Calculated properties

Calculations on the point defect Snᵢ⁰ in CaLaInSn [F4̄3m] (periodic cell with 32 atoms) with r²SCAN+SOC yield a mean density of states in a window of roughly ±0.4 eV centred on EF of 0.576 states/eV per atom.
With DFT-r2SCAN, we obtain for the point defect Re_{Co} in CsCl-type cobalt monosilicide [Pm3̄m] (substitution level 1/16) a substitution energy of 0.57 eV.
Calculations on the point defect Bi_{Hf} in HfTaSe₂Te₂ [P2/m] (substitution level 1/4) with MACE-MPA-0 (machine-learned potential) (remark: doubtful: it includes the strain energy of another functional's geometry) yield a substitution energy of 3.09 eV.
Calculations on a (100) slab of Sr₃Zn₂Sn₂ [Immm] (film 11.4 angstroms in thickness) with DFT-HSE06 yield an E_vac − EF of 3.24 eV.
With SevenNet-0 (machine-learned potential), we obtain for Li3Hg2In3Se8 [P-4] an atomic volume of 28.0 Å3/atom.
Calculations on a vanadium-for-Ti substitution in TiMoSTe₃ [P3m1] (substitution level 1/4) with DFT-r2SCAN (remark: doubtful: it includes the strain energy of another functional's geometry) yield a substitution energy of 1.21 eV.
With DFT (LDA), we obtain for the point defect Bi_{Te} in ordered GaTe₀.₂₅S₀.₇₅ [P3m1] (substitution level 1/4) (remark: doubtful: it includes the strain energy of another functional's geometry) a substitution energy of 0.78 eV.
With r²SCAN+D3(BJ), we obtain for a nanosheet of TaPt₂S₃Se₃ [Cm] (2-layer slab) a cleavage energy Ecl of 0.45 J/m^2.